DFT results

We ran optB88-vdW//rev-vdW-DF2 on the decomposition of surface-bound SiH3N(CH3)2 to surface-bound SiH2N(CH3)2 and H on Si-terminated MnP-type RhSi(011) (b < a < c) bearing a F precoverage of 10.1 per nm² (lateral cell area: 1.58 nm²) (remark: the same calculation in rev-vdW-DF2 missed its lab check on clean surfaces' barriers; the surface itself rearranges; the layer rearranges into a lower form than its reference; it may split as it lands; the layer has a lower arrangement that the search missed; counts from the reactant's rearranged layer; may include a further rebuilding of the surface) and found that its intrinsic activation energy of the surface step, from the adsorbed reactant is 0.20 eV.

When P replacing Si paired with an O interstitial defect in β-Si3N4 (total magnetization (μB): 0 for q = +1, 1 for q = 0, metastable minimum for q = +1) is calculated with DFT-r2SCAN (remark: it has rearranged away from the named sites; the pair isn't bound at some charges; one charge would lose its carrier to a band), the ΔQ (+1/0) is 3.88 amu^½ Å and the ΔR_max between charge states +1 and 0 is 0.72 Å.

When La on Hf's site next to La on Hf's site in HfO2 (space group Pca21) (charge -1, spin 1/2, about C1 symmetry, nucleus: Hf with 7 O at 2.03 to 2.23 Å, 2.23 Å from the atom with the most spin) is calculated with PBEsol on HSE06 geometries (remark: this charge is never the stable one; the defect's images may have set the spin's place; the electron may be partly the host's own; the isotropic part lacks core polarization), the isotropic hyperfine coupling constant of ¹⁷⁷Hf is -6.94 MHz and the dipolar ¹⁷⁷Hf hyperfine coupling constant T (A∥ = a_iso + 2T) is 0.35 MHz.

We ran optB86b-vdW on r2SCAN geometries on interstitial Si in W (space group Pm-3n) (remark: not checked against measurements) and found that its dissolution energy of Si, referenced to bulk Si is 5.03 eV.

We ran DFT-HSE06 on In replacing La in bixbyite La2O3 (8a site, CN = 6 (O), d_avg = 2.45 Å) (remark: r2SCAN misplaces the host's 4f levels; the carriers may be the host's own; a charge may not be stable; the host's gap may be too narrow) and found that its (+2/0) defect level above the top of the valence band is 0.72 eV and its (+2/0) defect level below the bottom of the conduction band is 4.22 eV.

We ran HSE06 ΔSCF on r2SCAN geometries on a Ga atom (neighbours O at 1.79, 1.85, 1.86 and 1.96 Å; nearest metal Ga at 2.90 Å; 1.8 Å from the defect) at an O vacancy (charge +2; the missing O was bonded to 3 Ga; nearest metals Ga at 1.8 Å, Ga at 2.0 Å, Ga at 2.3 Å, Ga at 2.5 Å and Ga at 3.2 Å) in amorphous In-Ga-O with In:Ga = 1:5 (remark: not checked against measurements; a learned potential made the glass; includes a lasting rearrangement of the glass; without the cell's charged background, about 0.2 eV higher per unit of positive charge) and found that its core-electron binding energy shift ΔCEBE of Ga 2p from the Ga mean in the defect-free film is 0.51 eV.

When gaseous Cr(CO)4(PF3) (name: tetracarbonyl(trifluorophosphine)chromium) is calculated with ωB97M-V//ωB97X-D3(BJ), the Cr 3d weight in the excess-electron MO of the relaxed anion is 36 %, the C 2p weight in the excess-electron MO of the relaxed anion is 36 %, the O 2p weight in the excess-electron MO of the relaxed anion is 17 %, the Cr 4s weight in the excess-electron MO of the relaxed anion is 4 %, the added-electron orbital character not attributable to occupied free-atom shells (geometry-optimized anion) is 5 % and the rms radius of the anion orbital holding the extra electron after geometry relaxation is 1.9 Å.

When erbium-doped Hf0.5Zr0.5O2 in the polar Pca2_1 phase, Er on 6.25% of cation sites with compensating V_O on 1.56% of O sites ((111)-oriented film at -2% biaxial strain, single Hf15Zr15Er2O63 special quasirandom structure, lowest unconstrained polarization-switching path found for 32 formula units) is calculated with r2SCAN+rVV10 (remark: 4f levels left out), the transition-state volume per cation is 33.33 Å³ and the theoretical energy gap (at the transition state) is 3.70 eV.

When the reaction In-O-H* + TiCl4 → In-O-TiCl3* + HCl (next cycle's ligand exchange; following O-H* + InMe3 → O-InMe2* + CH4 and then O-InMe2* + H2O → O-InMe(OH)* + CH4 and then O-InMe(OH)* + H2O → O-In(OH)2* + CH4; the grafted In is bonded to one O and one OH of the surface) on α-cristobalite SiO2(101) surface with 4.9 single silanol groups/nm² (lateral cell size 1.63 nm²) is calculated with r2SCAN+rVV10 (remark: other bonds change too; the starting surface has a lower form; charges from the smooth valence density), the q_Bader(reacting O) at the TS is -1.20 e, the q_Bader(reacting H) at the TS is 0.58 e, the q_Bader(reacting Ti) at the TS is 2.07 e and the q_Bader(reacting Cl) at the TS is -0.64 e.

When the reaction SiHF* → SiF* + H* on Si-terminated ZrSi2(021) (axes c < a < b) is calculated with rev-vdW-DF2 (remark: not checked against measurements), the ΔE of reaction with adsorbates at infinite separation is -0.63 eV.

We ran PBEsol ΔSCF on r2SCAN+rVV10 geometries on a surface Ti atom (bonded to H and 9 Ti, and to S of the adsorbate; 0.1 Å below the adsorbate-free surface's top heavy atom) beside reacted EtSH (split into C2H5S (on Ti) and H (on Ti)) on pristine Ti(0001) (areal coverage of 0.84 per square nanometer) (remark: its lab check passed, but had no case like this; other products may be lower) and found that its Ti 2p3/2 core-level binding energy relative to E_F (calibrated against one experimental peak) is 453.59 eV and its Ti 2p3/2 binding energy shift relative to the substrate peak is -0.15 eV.

When dissolved Zr in cubic Al2Au (space group Fm-3m, No. 225) (element-rich limits at μ_i = μ_i(pure element) or where a vacancy formation energy reaches zero, other compounds neglected) is calculated with RPBE on r2SCAN geometries (remark: the same calculation in r2SCAN missed its lab check), the Q (V_Al mechanism, equilibrium, Au-rich, from the most stable site) is 1.41 eV and the equilibrium activation energy for diffusion by the Al vacancy mechanism, relative to its most stable site (Al-rich limit) is 2.04 eV.